| formula | symmetry | functional | average volume per atom [Å³/atom] |
|---|---|---|---|
| intermetallic In4Ga | P-1 | PBEsol | 24 |
| SrScAgTe3 (strontium scandium silver telluride) | Cmcm | r2SCAN | 29 |